Simulation summary

At the DD-RSH-CAM level, an arsenic dopant on a gallium site in 3C-GaP shows a distance between As and its nearest neighbor P in the -1 charge state of 2.39 Å and an off-centre displacement of the As atom at charge -1 of 0.82 Å.